compound & theory & remark & on-terrace surface-diffusion hopping rate per path at 25 °C [s⁻¹] & on-terrace surface-diffusion hopping rate per path at 100 °C [s⁻¹] & on-terrace surface-diffusion hopping rate per path at 250 °C [s⁻¹] & on-terrace surface-diffusion hopping rate per path at 400 °C [s⁻¹] \\
\hline
single Mg atom adsorbed at an A-type, square-microfaceted step of Au(111) & transition-state theory on r2SCAN+rVV10 & this method missed its lab check on barriers; the adatom is metastable, as it's lower once it enters or rearranges the surface; only a scale, as the barrier is under 3 kT & 1.4e+11 & 2.4e+11 & 4.5e+11 & 6.3e+11 \\